According to PET-OMAD-S (machine-learned potential), TaMoIr2 (Cmmm) has a Hill-averaged shear modulus GH of 146.0 GPa, an E_Hill of 377.4 GPa, a Poisson's ratio νH in the Hill approximation of 0.293, a polycrystalline longitudinal elastic wave velocity vl of 5.226 km s⁻¹, a polycrystalline shear wave velocity of 2.828 km s⁻¹ and a θD^el of 380.6 K.

According to PBEsol, IrRu2W (P4/mmm, tetragonal) (remark: without LO-TO splitting) has a highest phonon wavenumber at q = 0 (without LO–TO splitting) of 192 cm-1.

At the TM level, rocksalt gallium nitride (Fm-3m, cubic) ((110) plane strained biaxially by +4.5%, remaining dimensions unchanged) shows a ΔE vs. the undeformed cell of 57.77 meV/atom and a ⟨σ∥⟩ (tension positive) of 21.41 GPa.

At the PET-OMAD-S (machine-learned potential) level, Ca2BN2I (R-3m, rhombohedral) shows a volume of 19.6 A^3/atom.

According to r2SCAN, InCuPdHf (F-43m, cubic) (biaxially strained by +4.5% in the (110) plane) has a DOS within ~0.2 eV of EF of 0.395 states/eV per atom, a mean carrier speed at the Fermi energy of 5.162 10⁵ m/s, a ΔE vs. the undeformed cell of 41.88 meV/atom and a ⟨σ∥⟩ (tension positive) of 8.086 GPa.

According to PBEsol+SOC, InCu5 (P-62m, hexagonal) has a DOS within ~0.2 eV of EF of 0.295 states/eV per atom.

At the PBEsol level, Ni3Sr (R-3m, rhombohedral) shows a second-order elastic constant C13 of 19.34 GPa, a second-order elastic constant C33 of 135.5 GPa, a second-order elastic constant C44 of 14.36 GPa and a Poisson's ratio νH in the Hill approximation of 0.297.

At the WC level, GeS2 (germanium disulfide) (I-42d, tetragonal) (biaxially strained by +3% in the (001) plane) shows a calculated lowest direct bandgap of 2.667 eV.

At the HSE06 level, Hf2CSb (P6_3/mmc, hexagonal) shows a calculated energy gap of 0.00 eV.

According to PBEsol, Zn4CuLiLa2 (Amm2, orthorhombic) (remark: without LO-TO splitting) has a highest phonon wavenumber at q = 0 (without LO–TO splitting) of 399 cm-1.

According to PBEsol, BiLiSr (P6_3/mmc, hexagonal) has a calculated energy gap of 0.44 eV.

According to HSE06, Al2GaInP2Sb2 (P2, monoclinic) has a calculated energy gap of 0.95 eV.

According to N12, Sn2Pb2S3Se (Cm, monoclinic) has a formation energy from the elements of -0.40 eV per atom.

According to HSE06, PbMgCs2Se4 (I-42m, tetragonal) (remark: without LO-TO splitting) has a highest phonon wavenumber at q = 0 (without LO–TO splitting) of 270 cm-1.

At the revTPSS level, AlMo (Pmma, orthorhombic) (fixed MoPt cell) shows a calculated energy gap of 0.00 eV.

At the r²SCAN+rVV10 level, Ni6VTiSc4 (C2/m, monoclinic) (under 5 GPa pressure) shows a DOS within ~0.4 eV of EF of 0.732 states/eV per atom.